Computed values

When the etch step (*Si)SiF3 + Br(g) → *Si• + SiBrF3(g) (Br• breaking the last Si-Si back bond; once the site has reacted with 2 F2) on Si(100)-(2×1):F with one F on each dimer atom (in-plane supercell area: 1.18 nm2) is calculated with transition-state theory on r2SCAN+rVV10 (remark: this method missed its lab check on barriers; a barrierless path may exist; semilocal DFT tends to lower or remove radicals' barriers; without the halogen atom's spin-orbit coupling), the log10 of the rate in s⁻¹ at which a free site reacts over the barrier with the gas at 1 Torr, 25 °C is 1.6, the log10 of the rate in s⁻¹ at which a free site reacts over the barrier with the gas at 1 Torr, 250 °C is 2.6 and the log10 of the rate in s⁻¹ at which a free site reacts over the barrier with the gas at 1 Torr, 600 °C is 3.2. When rhenium on the niobium site in ferroelectric LN is calculated with r2SCAN with HSE06 band edges (remark: a charge may not be stable), the zero-phonon line for hole capture in charge state +1 is 3.04 eV, the relaxation energy for hole capture in charge state +1 is 0.90 eV, the average vibrational quantum for hole capture by a center of charge +1 is 83 meV, the Huang–Rhys factor (lower bound) for hole capture in the +1 charge state is 10.8, the classical hole capture barrier from the configuration coordinate diagram (initial charge +1) is 1.28 eV and the emission FWHM at 300 K for hole capture in charge state +1 is 0.67 eV. We ran RPBE//rev-vdW-DF2 on the reaction CH3O* → CH3* + O* on Al-terminated Ni2Al3(10-11) (remark: not checked against measurements) and found that its ΔE of reaction with adsorbates at infinite separation is -1.45 eV. When Sb on N's site in wurtzite AlN [P63mc] (charge +1, spin 1/2, about C3v symmetry, nucleus: Al with 3 N at 1.86 to 1.87 Å and 1 Sb at 2.39 Å, 2.39 Å from the atom with the most spin, mean of 3 alike) is calculated with PBEsol on HSE06 geometries, the ²⁷Al C_Q is 6.52 MHz and the Voronoi spin population of the atom is 0.019 electrons.